DFT results

crystal, symmetry, functional, remark, result
HNiTa2, I4/mcm, r2SCAN meta-GGA, -, density 14.37 g/cm3; cohesive energy Ec 5.98 eV per atom; total density of states (TDOS) at EF 0.55 per eV per atom
Be2H6KLi, C2, r2SCAN meta-GGA, -, density 1.06 g/cm3; energy relative to competing phases -6 meV atom⁻¹; cohesive energy Ec 2.69 eV per atom
LiBa2NpO6, Fm-3m, r2SCAN meta-GGA, -, magnetization M 0.00 μB per atom
Y2Ni2Ge, Immm, r2SCAN meta-GGA, -, calculated band-gap energy 0.00 eV
Bi5Se12Y3, R3m, r2SCAN+rVV10, -, cell volume per atom 28.8 Å³/atom
KLaNaNbO5, P4/nmm, r2SCAN meta-GGA, -, density 4.47 g/cm3; energy relative to competing phases -37 meV atom⁻¹; cohesive energy Ec 5.87 eV per atom
Ba2DyGaS5, Cmc21, DFT (PBE), -, cell volume per atom 26.8 Å³/atom
Bi2La2Mg, P4/mbm, r2SCAN meta-GGA, -, formation enthalpy -0.90 eV per atom
AgBi2Br3O2, I4/mmm, r2SCANh, -, magnetization M 0.00 μB per atom
MnPO4·6H2O, P1, r2SCAN meta-GGA, the magnetic order is undecided, magnetization M 0.17 μB per atom
MoAlB4, P6/mmm, r2SCAN meta-GGA, -, modulus of rigidity 145 GPa; modulus of elasticity in tension 363 GPa
CuHfLi2O4, I-4m2, r2SCAN meta-GGA, -, cell volume per atom 9.7 Å³/atom